Relaxed structures from a DFT study of Si on C's site at the Si core of the basal 90° Shockley partial in SiC (P63mc)

They can include metastable forms and reference structures, such as a clean host or a free molecule. Learned potentials proposed many of the starting structures, and made any amorphous part.

The defect in the dipole's cell (C447Si449), relaxed in r2SCAN:
896
Lattice="19.5304 -20.1947 -1.4829 17.7455 20.1947 1.5496 0 0 12.3107" pbc="T T T"
C 7.011 -2.979 -0.081
Si 5.333 -2.254 -0.095
C 19.102 -17.969 -0.001
Si 20.902 -17.346 -0.013
C 20.984 -15.452 0.005
C 15.693 -15.405 0.019
Si 17.467 -14.792 0.016
Si 22.777 -14.83 0.005
C 17.502 -12.901 0.026
C 22.814 -12.925 0.025
Si 15.738 -12.268 0.03
Si 21.042 -12.288 0.026
Si 26.388 -12.322 0.044
C 10.429 -10.408 0.031
C 15.737 -10.39 0.04
C 21.051 -10.393 0.038
C 26.397 -10.406 0.047
Si 13.963 -9.772 0.041
Si 19.272 -9.759 0.042
Si 24.615 -9.759 0.043
C 8.647 -7.948 0.007
C 24.607 -7.846 0.049
Si 10.419 -7.352 0.04
C 26.364 -5.292 0.049
C 31.809 -5.33 0.045
Si 6.933 -4.851 -0.03
Si 28.156 -4.641 0.017
C 33.717 -2.806 0.032
C 28.127 -2.71 -0.013
Si 31.938 -2.153 0.04
Si 26.21 -2.11 0.044
C 13.94 -7.894 0.053
C 19.248 -7.863 0.053
C 29.971 -7.839 0.053
Si 15.696 -7.255 0.058
Si 21.02 -7.233 0.053
Si 26.389 -7.202 0.05
C 10.411 -5.504 0.062
C 15.643 -5.372 0.076
C 20.965 -5.341 0.062
Si 12.137 -4.816 0.081
Si 17.391 -4.726 0.073
Si 22.734 -4.698 0.058
C 12.083 -2.931 0.124
C 17.276 -2.834 0.086
C 22.616 -2.804 0.061
Si 15.48 -2.217 0.106
Si 20.789 -2.188 0.07
C 15.254 -0.333 0.13
C 20.568 -0.305 0.073
C 25.826 -0.232 0.07
Si 18.766 0.322 0.087
Si 24.026 0.365 0.072
Si 10.319 -2.406 0.154
Si 13.427 0.278 0.185
C 9.896 -0.574 0.451
C 8.309 -0.559 1.103
Si 7.89 -2.391 1.444
C 2.934 -0.319 1.433
Si 4.761 0.291 1.378
C 4.94 2.182 1.44
Si 6.779 2.765 1.443
Si 18.246 -17.33 1.541
C 23.658 -15.474 1.539
Si 20.112 -14.812 1.548
Si 7.765 -7.347 1.54
C 7.778 -5.492 1.523
C 4.437 -2.876 1.456
Si 2.713 -2.214 1.466
Si 36.682 0.334 1.542
C 6.821 4.673 1.496
Si 10.429 10.427 1.544
C 15.799 12.307 1.539
C 21.099 12.283 1.537
Si 17.583 12.93 1.535
Si 22.87 12.888 1.537
Si 12.24 12.962 1.536
C 17.642 14.824 1.521
C 22.907 14.764 1.516
Si 14.092 15.484 1.524
Si 19.433 15.451 1.512
C 19.553 17.349 1.486
Si 17.809 17.995 1.497
C 18.33 -15.438 1.551
Si 14.837 -14.763 1.564
C 25.488 -12.951 1.577
C 14.859 -12.883 1.569
C 20.152 -12.913 1.563
Si 13.092 -12.262 1.571
Si 18.385 -12.279 1.567
Si 23.712 -12.301 1.568
C 13.088 -10.397 1.577
C 18.388 -10.391 1.579
C 23.722 -10.398 1.579
Si 11.313 -9.799 1.573
Si 16.614 -9.76 1.582
Si 21.94 -9.759 1.58
Si 27.289 -9.761 1.589
C 11.301 -7.939 1.579
C 16.587 -7.871 1.594
C 21.923 -7.855 1.59
C 27.29 -7.837 1.59
Si 13.053 -7.293 1.593
Si 18.351 -7.241 1.595
Si 23.701 -7.22 1.59
Si 29.074 -7.193 1.592
C 13.018 -5.42 1.615
C 18.293 -5.354 1.608
C 23.659 -5.32 1.596
C 29.077 -5.259 1.588
Si 9.541 -4.915 1.602
Si 14.751 -4.749 1.619
Si 20.052 -4.715 1.604
Si 25.44 -4.668 1.593
Si 30.919 -4.689 1.584
C 14.65 -2.857 1.645
C 19.932 -2.822 1.611
C 25.346 -2.763 1.595
C 30.966 -2.782 1.576
Si 29.079 -2.323 1.583
Si 18.124 -2.201 1.624
Si 23.478 -2.165 1.601
Si 34.659 -2.185 1.564
C 17.917 -0.316 1.632
C 23.198 -0.286 1.604
C 34.871 -0.289 1.555
Si 29.073 -0.132 1.569
Si 21.406 0.335 1.61
Si 26.575 0.495 1.6
Si 31.422 0.494 1.567
C 10.511 2.084 1.645
C 15.938 2.201 1.631
C 21.25 2.228 1.602
C 26.461 2.347 1.587
C 31.577 2.341 1.569
Si 12.305 2.767 1.639
Si 17.701 2.836 1.613
Si 22.987 2.877 1.594
Si 33.366 2.911 1.563
Si 28.185 3.002 1.577
C 12.238 4.669 1.597
C 17.616 4.725 1.592
C 22.923 4.761 1.583
C 28.185 4.857 1.576
Si 8.628 5.282 1.56
Si 14.022 5.328 1.593
Si 19.38 5.364 1.585
Si 24.665 5.434 1.58
Si 29.951 5.457 1.575
C 8.636 7.213 1.554
C 13.993 7.236 1.573
C 19.34 7.257 1.571
C 24.643 7.304 1.574
C 29.954 7.326 1.58
Si 12.205 7.858 1.567
Si 17.559 7.878 1.57
Si 22.869 7.895 1.57
Si 28.181 7.93 1.579
C 12.207 9.771 1.551
C 17.55 9.769 1.555
C 22.856 9.767 1.559
Si 15.776 10.405 1.553
Si 21.088 10.397 1.554
Si 26.397 10.385 1.567
C 9.557 -3.086 1.665
Si 12.867 -2.258 1.672
Si 16.105 0.309 1.658
C 12.577 -0.377 1.752
Si 10.706 0.185 1.888
Si 7.493 0.206 2.752
C 5.621 -0.361 2.887
Si 6.933 -4.851 3.048
C 7.011 -2.978 2.996
Si 5.333 -2.254 2.982
Si 2.075 0.32 2.981
C 7.686 2.103 2.971
C 2.242 2.212 3.002
Si 4.057 2.824 2.988
Si 5.931 5.328 3.037
Si 22.069 15.422 3.047
C 16.888 17.364 3.039
C 19.106 -17.969 3.074
Si 20.904 -17.346 3.063
C 20.986 -15.452 3.082
C 15.694 -15.417 3.098
Si 17.467 -14.796 3.094
Si 22.778 -14.829 3.083
C 17.501 -12.903 3.104
C 22.815 -12.925 3.104
Si 15.739 -12.268 3.109
Si 21.043 -12.288 3.104
Si 26.388 -12.322 3.123
C 10.428 -10.407 3.108
C 15.737 -10.39 3.118
C 21.051 -10.393 3.117
C 26.397 -10.406 3.126
Si 13.964 -9.772 3.119
Si 19.272 -9.759 3.12
Si 24.615 -9.758 3.121
C 8.646 -7.946 3.084
C 13.94 -7.894 3.13
C 19.248 -7.863 3.132
C 24.607 -7.846 3.128
C 29.971 -7.839 3.133
Si 10.419 -7.352 3.117
Si 15.696 -7.255 3.136
Si 21.02 -7.233 3.131
Si 26.389 -7.202 3.13
C 10.411 -5.504 3.139
C 20.965 -5.342 3.14
C 26.365 -5.292 3.135
C 31.809 -5.33 3.125
Si 22.734 -4.698 3.138
C 22.616 -2.804 3.142
C 33.718 -2.807 3.104
Si 20.789 -2.188 3.149
Si 31.939 -2.153 3.105
Si 26.21 -2.109 3.145
C 32.199 -0.252 3.091
C 25.831 -0.231 3.134
Si 24.03 0.364 3.133
Si 34.028 0.355 3.09
C 34.2 2.246 3.096
C 23.873 2.258 3.128
Si 9.546 2.69 3.138
Si 20.357 2.851 3.14
Si 25.578 2.967 3.133
Si 30.766 2.971 3.14
C 9.529 4.623 3.116
C 14.936 4.708 3.136
C 20.277 4.737 3.125
C 25.552 4.83 3.113
C 30.814 4.837 3.121
Si 11.321 5.292 3.128
Si 16.71 5.352 3.128
Si 22.032 5.381 3.121
Si 27.304 5.474 3.116
C 11.311 7.215 3.107
C 16.672 7.25 3.111
C 21.996 7.268 3.11
C 27.296 7.333 3.114
Si 9.531 7.857 3.093
Si 14.885 7.869 3.109
Si 20.22 7.883 3.108
Si 25.52 7.917 3.111
C 9.536 9.778 3.083
C 14.882 9.768 3.093
C 20.207 9.767 3.095
C 25.511 9.777 3.106
Si 13.105 10.409 3.089
Si 18.437 10.402 3.091
Si 23.737 10.388 3.097
C 13.125 12.321 3.078
C 18.457 12.298 3.076
C 23.738 12.261 3.081
Si 14.917 12.942 3.075
Si 20.233 12.918 3.073
C 14.971 14.841 3.063
C 20.288 14.807 3.054
Si 16.775 15.465 3.056
C 15.643 -5.372 3.153
Si 12.138 -4.815 3.158
Si 17.391 -4.726 3.151
Si 28.156 -4.641 3.159
C 12.083 -2.931 3.202
C 17.276 -2.834 3.164
C 28.127 -2.711 3.181
Si 10.319 -2.406 3.232
Si 15.481 -2.217 3.183
C 15.254 -0.333 3.209
C 20.568 -0.305 3.152
Si 18.766 0.322 3.166
C 13.246 2.17 3.189
C 18.605 2.215 3.152
C 28.999 2.46 3.181
Si 15.02 2.817 3.167
Si 13.428 0.278 3.263
C 9.896 -0.574 3.528
Si 28.685 0.682 3.614
C 8.309 -0.559 4.181
C 4.436 -2.875 4.533
Si 7.889 -2.391 4.521
Si 2.713 -2.214 4.542
C 2.932 -0.319 4.509
Si 4.76 0.292 4.455
C 4.939 2.182 4.518
Si 6.779 2.765 4.52
Si 18.255 -17.329 4.62
C 23.658 -15.474 4.617
C 18.334 -15.438 4.629
Si 14.839 -14.765 4.64
Si 20.115 -14.811 4.625
C 14.86 -12.884 4.646
C 20.153 -12.912 4.641
Si 13.094 -12.259 4.649
Si 18.385 -12.279 4.645
Si 23.712 -12.3 4.647
Si 11.313 -9.797 4.65
Si 7.764 -7.347 4.617
C 7.778 -5.492 4.601
Si 34.666 -2.186 4.638
C 34.884 -0.29 4.62
Si 36.688 0.334 4.613
Si 33.369 2.889 4.647
C 6.821 4.673 4.574
Si 8.628 5.282 4.638
C 8.636 7.213 4.631
C 19.34 7.257 4.648
C 24.644 7.303 4.65
Si 12.205 7.858 4.644
Si 17.559 7.878 4.647
Si 22.869 7.895 4.647
C 12.207 9.771 4.629
C 17.55 9.769 4.633
C 22.856 9.768 4.637
Si 10.429 10.427 4.622
Si 15.776 10.405 4.629
Si 21.088 10.397 4.631
Si 26.396 10.386 4.645
C 15.799 12.307 4.615
C 21.098 12.284 4.615
Si 17.583 12.93 4.612
Si 22.87 12.889 4.615
Si 12.24 12.962 4.616
C 17.642 14.824 4.596
C 22.907 14.765 4.594
Si 14.093 15.484 4.601
Si 19.433 15.451 4.588
C 19.553 17.349 4.561
Si 17.809 17.995 4.571
C 18.009 19.891 4.555
C 25.488 -12.951 4.655
C 13.089 -10.395 4.655
C 18.389 -10.391 4.657
C 23.723 -10.395 4.658
Si 16.614 -9.76 4.66
Si 21.941 -9.757 4.658
Si 27.29 -9.758 4.668
C 11.301 -7.937 4.657
C 16.587 -7.871 4.672
C 21.924 -7.854 4.668
C 27.294 -7.832 4.669
Si 13.053 -7.292 4.671
Si 18.351 -7.241 4.673
Si 23.703 -7.217 4.668
Si 29.081 -7.193 4.676
C 13.018 -5.42 4.693
C 18.293 -5.354 4.686
C 23.659 -5.318 4.675
C 29.096 -5.269 4.68
Si 9.541 -4.915 4.68
Si 14.751 -4.749 4.697
Si 20.052 -4.714 4.682
Si 25.438 -4.658 4.675
Si 30.924 -4.674 4.664
C 9.556 -3.086 4.742
C 14.65 -2.857 4.722
C 19.932 -2.822 4.689
C 25.341 -2.758 4.679
C 31.002 -2.771 4.656
Si 12.867 -2.258 4.749
Si 18.124 -2.201 4.702
Si 23.483 -2.16 4.681
Si 29.21 -2.072 4.682
C 17.918 -0.316 4.71
C 23.215 -0.28 4.676
Si 16.106 0.309 4.736
Si 21.416 0.337 4.685
Si 31.445 0.387 4.68
Si 26.607 0.566 4.68
C 10.511 2.084 4.723
C 15.938 2.201 4.708
C 21.251 2.229 4.677
C 31.599 2.281 4.657
C 26.416 2.428 4.683
Si 12.305 2.767 4.716
Si 17.701 2.836 4.69
Si 22.99 2.875 4.672
Si 28.148 3.088 4.707
C 12.238 4.669 4.675
C 17.615 4.725 4.669
C 22.924 4.76 4.659
C 28.173 4.918 4.673
Si 14.022 5.328 4.67
Si 19.38 5.364 4.662
Si 24.667 5.431 4.658
Si 29.951 5.473 4.662
C 13.993 7.236 4.65
C 29.956 7.338 4.66
Si 28.178 7.932 4.657
C 12.577 -0.377 4.83
C 29.703 -0.221 4.789
Si 10.705 0.185 4.966
Si 7.492 0.206 5.829
C 5.619 -0.36 5.965
C 7.686 2.103 6.049
Si 20.907 -17.345 6.143
Si 6.933 -4.851 6.125
C 7.01 -2.978 6.074
Si 5.332 -2.254 6.06
Si 2.076 0.32 6.058
C 2.244 2.212 6.079
Si 4.058 2.824 6.066
Si 5.931 5.328 6.115
Si 20.232 12.918 6.15
C 14.974 14.838 6.138
C 20.288 14.807 6.131
Si 22.069 15.423 6.124
Si 16.777 15.464 6.133
C 16.893 17.363 6.114
C 19.113 -17.969 6.155
C 20.987 -15.451 6.16
C 15.698 -15.416 6.174
Si 17.469 -14.796 6.171
Si 22.779 -14.829 6.16
C 17.502 -12.903 6.182
C 22.815 -12.924 6.181
Si 15.74 -12.268 6.186
Si 21.043 -12.287 6.182
Si 26.389 -12.321 6.201
C 10.429 -10.401 6.187
C 15.737 -10.39 6.196
C 21.051 -10.392 6.195
C 26.398 -10.404 6.204
Si 13.964 -9.77 6.197
Si 19.272 -9.758 6.198
Si 24.618 -9.753 6.199
C 8.646 -7.945 6.162
C 13.941 -7.893 6.209
C 19.249 -7.863 6.209
C 24.614 -7.836 6.205
C 29.976 -7.841 6.213
Si 10.419 -7.352 6.195
Si 15.696 -7.254 6.214
Si 21.02 -7.231 6.209
Si 26.399 -7.185 6.207
C 10.411 -5.504 6.217
C 15.643 -5.371 6.231
C 20.965 -5.34 6.218
C 26.383 -5.263 6.21
C 31.816 -5.326 6.201
Si 12.138 -4.815 6.236
Si 17.391 -4.725 6.228
Si 22.735 -4.695 6.215
Si 28.181 -4.583 6.211
C 17.276 -2.834 6.242
C 22.617 -2.801 6.22
C 33.747 -2.819 6.184
C 28.177 -2.605 6.211
Si 20.792 -2.188 6.227
Si 31.984 -2.152 6.19
Si 26.22 -2.069 6.211
C 20.576 -0.304 6.229
C 32.304 -0.267 6.182
C 25.833 -0.223 6.217
Si 18.77 0.322 6.243
Si 34.071 0.349 6.175
Si 24.047 0.362 6.219
C 18.605 2.215 6.229
C 34.221 2.243 6.178
C 23.862 2.259 6.213
C 29.024 2.423 6.203
Si 9.545 2.69 6.215
Si 15.02 2.817 6.245
Si 20.357 2.85 6.217
Si 25.561 2.978 6.22
Si 30.777 2.957 6.195
C 9.529 4.623 6.194
C 14.937 4.708 6.213
C 20.276 4.737 6.202
C 25.542 4.845 6.204
C 30.82 4.833 6.193
Si 11.321 5.292 6.205
Si 16.711 5.352 6.206
Si 22.031 5.382 6.197
Si 27.291 5.497 6.206
C 11.311 7.215 6.185
C 16.672 7.25 6.189
C 21.996 7.268 6.187
C 27.29 7.351 6.199
Si 9.531 7.858 6.171
Si 14.886 7.869 6.186
Si 20.22 7.883 6.185
Si 25.515 7.924 6.19
C 9.536 9.779 6.161
C 14.883 9.768 6.171
C 20.206 9.767 6.172
C 25.507 9.782 6.183
Si 13.105 10.409 6.167
Si 18.437 10.403 6.169
Si 23.734 10.391 6.174
C 13.127 12.321 6.155
C 18.456 12.299 6.153
C 23.737 12.263 6.158
Si 14.919 12.941 6.152
C 12.082 -2.931 6.28
Si 10.319 -2.406 6.309
Si 15.481 -2.217 6.261
C 15.254 -0.333 6.286
Si 13.428 0.279 6.341
Si 28.842 0.545 6.306
C 13.246 2.17 6.266
C 9.896 -0.574 6.606
C 8.308 -0.559 7.258
Si 4.759 0.292 7.533
C 4.436 -2.875 7.612
Si 7.889 -2.391 7.599
Si 2.712 -2.214 7.621
C 2.93 -0.319 7.589
C 4.939 2.182 7.596
Si 6.779 2.765 7.598
C 19.554 17.348 7.639
Si 17.811 17.994 7.649
C 18.011 19.891 7.632
Si 18.255 -17.329 7.697
C 23.658 -15.474 7.695
C 18.334 -15.438 7.707
Si 14.838 -14.766 7.713
Si 20.114 -14.811 7.703
C 25.488 -12.95 7.732
C 14.86 -12.884 7.723
C 20.153 -12.912 7.718
Si 13.094 -12.259 7.724
Si 18.385 -12.279 7.722
Si 23.713 -12.298 7.724
C 13.089 -10.395 7.732
C 18.388 -10.391 7.734
C 23.724 -10.393 7.735
Si 11.313 -9.797 7.729
Si 16.614 -9.76 7.737
Si 21.942 -9.756 7.735
Si 27.291 -9.755 7.744
C 11.301 -7.938 7.736
C 16.587 -7.871 7.75
C 21.927 -7.852 7.745
C 27.296 -7.827 7.745
Si 7.764 -7.347 7.695
Si 13.053 -7.292 7.749
Si 23.706 -7.212 7.745
Si 29.081 -7.181 7.747
C 7.778 -5.492 7.679
C 29.097 -5.246 7.743
Si 30.93 -4.667 7.739
Si 25.445 -4.646 7.749
C 31.018 -2.769 7.731
Si 34.679 -2.188 7.719
Si 29.234 -2.041 7.732
C 34.909 -0.293 7.712
C 29.758 -0.204 7.714
Si 36.699 0.333 7.698
Si 31.485 0.385 7.718
C 31.608 2.283 7.723
C 26.438 2.396 7.742
Si 22.982 2.875 7.748
Si 33.375 2.89 7.718
Si 28.165 3.046 7.73
C 6.821 4.673 7.652
C 17.616 4.725 7.747
C 22.918 4.762 7.738
C 28.179 4.895 7.731
Si 8.627 5.282 7.715
Si 14.022 5.328 7.748
Si 19.381 5.364 7.74
Si 24.657 5.444 7.735
Si 29.951 5.467 7.73
C 8.636 7.213 7.709
C 13.993 7.236 7.728
C 19.34 7.257 7.726
C 24.638 7.312 7.729
C 29.955 7.336 7.735
Si 12.205 7.858 7.722
Si 17.559 7.878 7.725
Si 22.865 7.899 7.725
Si 28.179 7.94 7.734
C 12.208 9.77 7.707
C 17.55 9.769 7.71
C 22.853 9.771 7.714
Si 10.431 10.427 7.701
Si 15.776 10.404 7.707
Si 21.086 10.398 7.709
Si 26.395 10.388 7.723
C 15.799 12.307 7.693
C 21.097 12.285 7.693
Si 17.583 12.93 7.689
Si 22.869 12.889 7.693
Si 12.243 12.965 7.693
C 17.643 14.823 7.674
C 22.906 14.766 7.672
Si 14.102 15.479 7.679
Si 19.434 15.451 7.666
Si 18.351 -7.241 7.75
C 13.018 -5.42 7.771
C 18.293 -5.354 7.763
C 23.664 -5.312 7.751
Si 9.541 -4.915 7.757
Si 14.751 -4.749 7.774
Si 20.051 -4.714 7.759
C 9.556 -3.086 7.82
C 14.65 -2.857 7.8
C 19.932 -2.821 7.766
C 25.352 -2.746 7.751
Si 12.867 -2.258 7.827
Si 18.124 -2.201 7.779
Si 23.49 -2.156 7.756
C 17.92 -0.316 7.787
C 23.218 -0.28 7.759
Si 16.107 0.309 7.813
Si 21.421 0.338 7.765
Si 26.725 0.532 7.755
C 10.511 2.084 7.801
C 15.939 2.201 7.786
C 21.245 2.229 7.757
Si 12.305 2.767 7.794
Si 17.702 2.836 7.768
C 12.238 4.669 7.753
C 12.577 -0.377 7.908
Si 10.705 0.185 8.043
Si 7.492 0.206 8.907
C 5.619 -0.36 9.043
Si 5.332 -2.254 9.138
Si 2.076 0.32 9.141
Si 28.848 0.544 9.116
C 7.686 2.103 9.126
Si 4.058 2.824 9.145
C 19.106 -17.969 9.235
Si 20.904 -17.346 9.222
C 20.986 -15.452 9.238
Si 17.467 -14.797 9.248
Si 22.778 -14.829 9.238
C 8.646 -7.946 9.24
Si 6.933 -4.851 9.203
C 7.01 -2.978 9.152
C 2.244 2.212 9.159
Si 5.931 5.329 9.193
Si 9.53 7.858 9.248
C 9.536 9.778 9.238
C 14.883 9.769 9.249
Si 13.106 10.41 9.244
Si 18.437 10.403 9.247
C 13.128 12.321 9.233
C 18.456 12.299 9.232
C 23.736 12.263 9.236
Si 14.92 12.94 9.231
Si 20.232 12.919 9.228
C 14.978 14.835 9.219
C 20.287 14.808 9.209
Si 22.068 15.423 9.203
Si 16.78 15.462 9.212
C 16.902 17.359 9.195
C 15.693 -15.418 9.25
C 17.501 -12.904 9.259
C 22.815 -12.924 9.258
Si 15.739 -12.268 9.263
Si 21.043 -12.287 9.259
Si 26.389 -12.321 9.277
C 10.428 -10.407 9.265
C 15.737 -10.39 9.274
C 21.051 -10.392 9.271
C 26.398 -10.404 9.28
Si 13.963 -9.772 9.274
Si 19.272 -9.758 9.275
Si 24.618 -9.753 9.276
C 13.94 -7.894 9.287
C 19.249 -7.862 9.286
C 24.614 -7.836 9.282
C 29.976 -7.841 9.284
Si 10.419 -7.352 9.273
Si 15.695 -7.254 9.291
Si 21.02 -7.231 9.286
Si 26.398 -7.185 9.284
C 10.411 -5.504 9.295
C 15.643 -5.372 9.309
C 20.965 -5.34 9.294
C 26.383 -5.263 9.285
C 31.816 -5.326 9.279
Si 12.137 -4.815 9.314
Si 17.391 -4.726 9.306
Si 22.734 -4.695 9.29
Si 28.181 -4.584 9.275
C 17.276 -2.834 9.319
C 22.617 -2.801 9.294
C 33.746 -2.818 9.262
C 28.176 -2.607 9.264
Si 15.48 -2.217 9.339
Si 20.791 -2.188 9.303
Si 31.983 -2.152 9.265
Si 26.221 -2.069 9.288
C 20.576 -0.304 9.307
C 32.3 -0.267 9.256
C 25.836 -0.22 9.297
Si 18.77 0.322 9.321
Si 34.069 0.349 9.252
Si 24.047 0.364 9.295
C 13.246 2.17 9.344
C 18.605 2.215 9.309
C 34.22 2.243 9.255
C 23.862 2.26 9.284
C 29.019 2.419 9.255
Si 9.545 2.69 9.293
Si 15.02 2.817 9.322
Si 20.357 2.85 9.296
Si 25.56 2.979 9.263
Si 30.775 2.955 9.255
C 9.528 4.623 9.272
C 14.937 4.708 9.291
C 20.276 4.737 9.282
C 25.542 4.845 9.268
C 30.819 4.831 9.264
Si 11.321 5.292 9.283
Si 16.711 5.352 9.283
Si 22.031 5.382 9.276
Si 27.291 5.496 9.259
C 11.311 7.215 9.263
C 16.672 7.25 9.266
C 21.996 7.268 9.266
C 27.29 7.35 9.268
Si 14.886 7.869 9.264
Si 20.22 7.883 9.263
Si 25.515 7.924 9.267
C 20.206 9.767 9.25
C 25.507 9.782 9.262
Si 23.734 10.391 9.252
C 12.082 -2.931 9.357
Si 10.319 -2.406 9.387
C 15.254 -0.333 9.363
Si 13.428 0.279 9.418
C 9.896 -0.574 9.684
C 8.309 -0.559 10.336
C 29.69 -0.221 10.644
Si 4.76 0.292 10.612
C 4.436 -2.876 10.69
Si 7.889 -2.391 10.677
Si 2.713 -2.214 10.7
C 2.933 -0.319 10.668
C 4.939 2.182 10.674
Si 6.779 2.765 10.676
C 6.821 4.673 10.73
C 22.907 14.765 10.75
Si 19.434 15.451 10.745
C 19.554 17.348 10.719
Si 17.811 17.995 10.731
C 18.011 19.891 10.72
Si 18.245 -17.33 10.776
C 23.658 -15.474 10.773
C 18.329 -15.438 10.785
Si 14.836 -14.764 10.789
Si 20.112 -14.812 10.78
C 25.488 -12.951 10.809
C 14.859 -12.884 10.8
C 20.152 -12.913 10.795
Si 13.092 -12.263 10.802
Si 18.385 -12.279 10.799
Si 23.712 -12.3 10.801
C 13.088 -10.398 10.811
C 18.388 -10.391 10.811
C 23.723 -10.396 10.811
Si 11.313 -9.799 10.806
Si 16.614 -9.76 10.815
Si 21.941 -9.758 10.812
Si 27.29 -9.758 10.821
C 11.301 -7.939 10.813
C 16.587 -7.871 10.827
C 21.924 -7.854 10.822
C 27.294 -7.832 10.821
Si 7.765 -7.347 10.773
Si 13.053 -7.293 10.827
Si 18.351 -7.241 10.828
Si 23.703 -7.217 10.822
Si 29.081 -7.193 10.818
C 7.778 -5.492 10.756
C 13.018 -5.42 10.848
C 18.293 -5.354 10.841
C 23.659 -5.318 10.827
C 29.096 -5.269 10.807
Si 9.541 -4.915 10.835
Si 20.052 -4.714 10.836
Si 25.438 -4.658 10.822
Si 30.923 -4.674 10.815
C 19.932 -2.822 10.843
C 25.34 -2.758 10.821
C 31 -2.77 10.806
Si 23.482 -2.16 10.83
Si 34.666 -2.186 10.801
Si 29.208 -2.073 10.785
C 23.214 -0.28 10.839
C 34.883 -0.29 10.803
Si 21.415 0.337 10.845
Si 36.688 0.334 10.783
Si 31.438 0.387 10.759
Si 26.583 0.568 10.841
C 21.25 2.229 10.836
C 31.596 2.28 10.79
C 26.411 2.429 10.803
Si 17.701 2.836 10.846
Si 22.99 2.875 10.825
Si 33.368 2.889 10.79
Si 28.147 3.084 10.758
C 12.238 4.669 10.83
C 17.615 4.725 10.825
C 22.924 4.761 10.817
C 28.172 4.914 10.79
Si 8.627 5.283 10.793
Si 14.022 5.328 10.826
Si 19.38 5.364 10.818
Si 24.667 5.431 10.813
Si 29.95 5.472 10.798
C 8.636 7.213 10.787
C 13.993 7.236 10.806
C 19.34 7.257 10.804
C 24.644 7.303 10.809
C 29.956 7.337 10.81
Si 12.205 7.858 10.8
Si 17.559 7.878 10.803
Si 22.869 7.895 10.804
Si 28.178 7.931 10.811
C 12.208 9.77 10.784
C 17.55 9.769 10.789
C 22.855 9.768 10.792
Si 10.431 10.427 10.775
Si 15.776 10.404 10.786
Si 21.088 10.397 10.787
Si 26.396 10.386 10.8
C 15.799 12.307 10.773
C 21.098 12.284 10.77
Si 17.583 12.93 10.769
Si 22.869 12.889 10.771
Si 12.243 12.965 10.769
C 17.643 14.823 10.754
Si 14.102 15.479 10.756
Si 14.751 -4.749 10.852
C 9.556 -3.086 10.898
C 14.65 -2.857 10.877
Si 12.867 -2.258 10.905
Si 18.124 -2.201 10.856
C 17.918 -0.316 10.864
Si 16.105 0.309 10.891
C 10.511 2.084 10.878
C 15.938 2.201 10.864
Si 12.305 2.767 10.872
C 12.577 -0.377 10.985
Si 10.705 0.185 11.121
Si 28.685 0.675 11.837
Si 7.493 0.206 11.985
C 5.621 -0.361 12.12
Si 2.075 0.32 12.218
C 7.686 2.103 12.204
C 2.243 2.212 12.237
Si 4.057 2.824 12.222
C 32.193 -0.252 12.348
Si 34.025 0.356 12.336
C 34.199 2.246 12.336
C 28.997 2.454 12.279
Si 30.765 2.969 12.312
C 9.529 4.623 12.349
C 30.813 4.836 12.337
Si 5.931 5.328 12.27
Si 27.304 5.473 12.349
C 11.311 7.215 12.34
C 16.672 7.25 12.344
C 21.996 7.268 12.343
Si 9.531 7.858 12.326
Si 14.885 7.869 12.342
Si 20.22 7.883 12.341
Si 25.52 7.917 12.346
C 9.536 9.779 12.315
C 14.883 9.768 12.327
C 20.207 9.767 12.328
C 25.511 9.777 12.339
Si 13.105 10.409 12.322
Si 18.437 10.402 12.325
Si 23.737 10.388 12.33
C 13.127 12.321 12.311
C 18.456 12.298 12.31
C 23.738 12.261 12.314
Si 14.919 12.941 12.31
Si 20.233 12.918 12.306
C 14.974 14.839 12.299
C 20.288 14.807 12.288
Si 22.069 15.422 12.281
Si 16.777 15.464 12.291
C 16.893 17.363 12.276
C 13.246 2.17 12.422
C 18.605 2.215 12.386
C 23.872 2.259 12.37
Si 9.546 2.69 12.37
Si 15.02 2.817 12.4
Si 20.357 2.851 12.373
Si 25.576 2.969 12.354
C 14.936 4.708 12.369
C 20.277 4.737 12.359
C 25.551 4.831 12.359
Si 11.321 5.292 12.361
Si 16.71 5.352 12.361
Si 22.032 5.381 12.354
C 27.296 7.333 12.352
C 18.009 19.891 13.797
